DFT results

* GaN (P63mc), wurtzite structure, under a constant hydrostatic pressure of 4 GPa, in tension along [0001], other stresses relaxed, stress and strain counted from the hydrostatic state: RPBE (remark: not checked against measurements) ideal tensile strength σ_ideal at the first Cauchy stress maximum 30.9 GPa, engineering tensile strain at peak stress 13.8 %
* perfect crystal of fcc Cu, pulled normal to (113) at 0 K with the lateral lattice held and no shear, in its smallest cell, which allows no slip: GGA-PBEsol (remark: not checked against measurements) maximum normal stress in a first-principles tensile test 24.0 GPa
* cubic cobalt disilicide (Fm-3m), fluorite lattice, pulled along [221], free to deform laterally and in shear: r²SCAN (remark: this method missed its lab check; the functionals may not fail in the same way) ideal tensile strength σ_ideal at the first Cauchy stress maximum 14.9 GPa, ideal strength to Young's modulus ratio 0.062
* interstitial O at the Σ3 (111)[1-10] symmetric tilt grain boundary in bcc W, one O atom per 0.17 nm² of boundary, pulled along its normal at 0 K with the lateral lattice held, 30-site bicrystal 4.5 Å across at its narrowest with boundaries 14 Å apart: GGA-PBEsol (remark: not checked against measurements; usually a few % past an instability) maximum normal stress in a first-principles tensile test 22.8 GPa
* Ge (Fd-3m), under a constant hydrostatic tension of 2 GPa, in tension along [111], other stresses relaxed, stress and strain counted from the hydrostatic state: r²SCAN (remark: not checked against measurements) ideal tensile strength σ_ideal at the first Cauchy stress maximum 12.2 GPa, engineering tensile strain at peak stress 16 %
* gallium monoarsenide (F-43m), ordered alloy with Be substituting for 1 of 8 Ga atoms, Ga7BeAs8 (F-43m), uncharged cell, stretched in the [111] direction with all other strains free to relax: GGA-PBEsol (remark: not checked against measurements; earlier instabilities weren't tested) ideal tensile strength σ_ideal at the first Cauchy stress maximum 12.8 GPa, engineering tensile strain at peak stress 15 %, change in ideal tensile strength relative to the pure host -0.8 %
* cubic aluminium (Fm-3m), stretched along [100], otherwise unconstrained: r²SCAN (remark: this method missed its lab check; in r2SCAN an instability sets in before the peak) ideal tensile strength σ_ideal at the first Cauchy stress maximum 15.3 GPa, ideal strength to Young's modulus ratio 0.153
* cubic boron monoarsenide (F-43m), stretched along [110], otherwise unconstrained: GGA-PBEsol (remark: the same calculation in r2SCAN missed its lab check) ideal tensile strength σ_ideal at the first Cauchy stress maximum 32.4 GPa
* elemental silicon (Fd-3m), ordered alloy with Sn substituting for 1 of 16 Si atoms, Si15Sn (F-43m), uncharged cell, stretched in the [111] direction with all other strains free to relax: r²SCAN (remark: not checked against measurements; earlier instabilities weren't tested) ideal tensile strength σ_ideal at the first Cauchy stress maximum 19.1 GPa, engineering tensile strain at peak stress 17.5 %, change in ideal tensile strength relative to the pure host -10.5 %
* perfect crystal of bcc Mo, pulled normal to (310) at 0 K with the lateral lattice held and no shear, in its smallest cell, which allows no slip: r²SCAN (remark: not checked against measurements) maximum normal stress in a first-principles tensile test 42.4 GPa
* cubic ruthenium monoaluminide (Pm-3m), [111] tensile test at a constant confining pressure of 8 GPa, other stresses relaxed, stress and strain measured from the hydrostatically compressed state: r²SCAN (remark: not checked against measurements; run without spin, though a magnetic state lies lower at the highest stress; in r2SCAN an instability sets in before the peak) ideal tensile strength σ_ideal at the first Cauchy stress maximum 28.5 GPa, engineering tensile strain at peak stress 17.5 %
* tetragonal tungsten silicide (I4/mmm), C11b phase, tensile loading in the [100] direction with the other stresses relaxed, hydrostatic pressure fixed at 8 GPa, stress and strain measured from the hydrostatically loaded state: RPBE (remark: not checked against measurements; in r2SCAN an instability sets in before the peak) ideal tensile strength σ_ideal at the first Cauchy stress maximum 37.4 GPa, engineering tensile strain at peak stress 14.5 %
* AlN (P63mc), ordered alloy with B on 1 of 4 Al sites, wurtzite structure, neutral Al3BN4 cell of symmetry P3m1, B fills whole (0001) planes, in tension along [0001], other stresses relaxed: HSE06 on r2SCAN geometries (remark: not checked against measurements; earlier instabilities weren't tested) ideal tensile strength (ITS) estimate at the critical strain from r2SCAN 52.1 GPa
* the Σ3 (111)[1-10] symmetric tilt grain boundary in CsCl-type IrAl, pulled along its normal at 0 K with the lateral lattice held, 32-site bicrystal 4.2 Å across at its narrowest with boundaries 14 Å apart, 450 eV cutoff: GGA-PBEsol (remark: not checked against measurements; usually a few % past an instability) maximum normal stress in a first-principles tensile test 29.8 GPa
* cubic ceric oxide (Fm-3m), fluorite lattice, pulled along [110], free to deform laterally and in shear: RPBE (remark: the same calculation in r2SCAN missed its lab check; in r2SCAN an instability sets in before the peak) ideal tensile strength σ_ideal at the first Cauchy stress maximum 12.4 GPa
* tetragonal indium metal (I4/mmm), body-centred tetragonal structure, in tension along [100], other stresses relaxed: RPBE (remark: the same calculation in r2SCAN missed its lab check; in r2SCAN the structure is unstable, or nearly so, even before it's strained; so low a stress is rough, and there may be a later peak; the functionals may not fail in the same way; earlier instabilities weren't tested) ideal tensile strength σ_ideal at the first Cauchy stress maximum 0.65 GPa
* monoclinic hafnium(IV) oxide (P2_1/c), monoclinic baddeleyite phase, a < b < c, β = 100°, [101] tension, all other stress components relaxed: RPBE (remark: the same calculation in r2SCAN missed its lab check) ideal tensile strength σ_ideal at the first Cauchy stress maximum 6.15 GPa
* Au (Fm-3m), in tension along [111], other stresses relaxed: RPBE (remark: the same calculation in r2SCAN missed its lab check; in r2SCAN an instability sets in before the peak) ideal tensile strength σ_ideal at the first Cauchy stress maximum 5.83 GPa
* hexagonal carborundum (P6_3mc), 4H phase, stretched in the [10-10] direction, transverse and shear stresses relaxed: GGA-PBEsol (remark: the same calculation in r2SCAN missed its lab check) ideal tensile strength σ_ideal at the first Cauchy stress maximum 52.9 GPa
* cubic titanium(III) nitride (Fm-3m), stretched along [111] with all other stress components relaxed to a constant 2 GPa hydrostatic tension, stress and strain in excess of their hydrostatic values: GGA-PBEsol (remark: not checked against measurements; in r2SCAN an instability sets in before the peak) ideal tensile strength σ_ideal at the first Cauchy stress maximum 106.9 GPa, engineering tensile strain at peak stress 42.5 %
* cubic elemental tantalum (Im-3m), stretched along [111] with all other stress components relaxed to a constant 2 GPa hydrostatic tension, stress and strain in excess of their hydrostatic values: GGA-PBEsol (remark: not checked against measurements; in r2SCAN an instability sets in before the peak) ideal tensile strength σ_ideal at the first Cauchy stress maximum 29.0 GPa, engineering tensile strain at peak stress 35 %
* cubic carbon (Fd-3m), stretched along [111], otherwise unconstrained: RPBE (remark: the same calculation in r2SCAN missed its lab check) ideal tensile strength σ_ideal at the first Cauchy stress maximum 79.1 GPa
* Al3Sc (Pm-3m), L12 structure, in tension along [110], other stresses relaxed: GGA-PBEsol (remark: the same calculation in r2SCAN missed its lab check) ideal tensile strength σ_ideal at the first Cauchy stress maximum 10.3 GPa
* hexagonal zinc monoxide (P6_3mc), B4 structure, tensile axis ∥ [2-1-10], uniaxial stress state: HSE06 on r2SCAN geometries (remark: the same calculation in r2SCAN missed its lab check) ideal tensile strength (ITS) estimate at the critical strain from r2SCAN 18.1 GPa
* cubic tantalum(III) nitride (Fm-3m), stretched along [100], otherwise unconstrained: GGA-PBEsol (remark: the same calculation in r2SCAN missed its lab check; in r2SCAN the structure is unstable, or nearly so, even before it's strained; earlier instabilities weren't tested) ideal tensile strength σ_ideal at the first Cauchy stress maximum 29.1 GPa
* cubic strontium titanium trioxide (Pm-3m), cubic perovskite structure, in tension along [100], other stresses relaxed: GGA-PBEsol (remark: the same calculation in r2SCAN missed its lab check; in r2SCAN the structure is unstable, or nearly so, even before it's strained; earlier instabilities weren't tested) ideal tensile strength σ_ideal at the first Cauchy stress maximum 24.2 GPa
* AuAl2 (Fm-3m), fluorite-type structure, in tension along [110], other stresses relaxed: GGA-PBEsol (remark: the same calculation in r2SCAN missed its lab check) ideal tensile strength σ_ideal at the first Cauchy stress maximum 15.2 GPa
* cubic cadmium(II) telluride (F-43m), stretched along [110], otherwise unconstrained: HSE06 on r2SCAN geometries (remark: the same calculation in r2SCAN missed its lab check; a rough estimate, from a coarse k-mesh) ideal tensile strength (ITS) estimate at the critical strain from r2SCAN 5.74 GPa
* cubic ruthenium monosilicide (Pm-3m), stretched along [100], otherwise unconstrained: r²SCAN (remark: this method missed its lab check; in r2SCAN an instability sets in before the peak) ideal tensile strength σ_ideal at the first Cauchy stress maximum 29.8 GPa, ideal strength to Young's modulus ratio 0.062